Calculated properties

KCd13 (Fm-3c) by r2SCAN => Cd–Cd nearest-neighbor distance 2.87 Å, nearest-neighbour bond length d(K–Cd) 4.01 Å
Sr2Au2BiSb (P-6m2) by r2SCAN+rVV10 => average Bader charge of Sr 1.46 e, average Bader charge of Au -0.89 e, average Bader charge of Bi -0.53 e, average Bader charge of Sb -0.61 e
Rb3TcN3 (P21/c) by r2SCAN shifted to the HSE06 gap => principal refractive index at 589 nm (axis inclined 30° to c) 2.08, n_b(589 nm) 2.33, principal refractive index at 589 nm (35° from a) 2.62
AlSnP14 (Pnma) by r2SCAN => mean Bader basin volume V_Bader of Al 7.3 Å^3, mean Bader basin volume V_Bader of Sn 25.6 Å^3, mean Bader basin volume V_Bader of P 21.5 Å^3